First-principles data

Within sX-LDA, MgTaCu4 (F-43m) is found to have a mean density of states in a window of roughly ±0.2 eV centred on EF of 0.540 states/eV per atom.

Within PBEsol, Ti3Pd4Si4 (Immm) is found to have a volume of 15 Å^3/atom.

Within DSH, arsenic monosulfide (AsS) (C2/c) (at a pressure of 1.5 GPa) is found to have a calculated electronic band gap of 2.4 eV. Experiment gives AsS (α-realgar, P21/c) at ambient pressure a band gap of 2.4 eV.

Hf2CoNiSi2Ge2 (Pm) (Pm order with 75% unlike pairs) was studied in PBEsol, where its volume equals 14 Å^3/atom.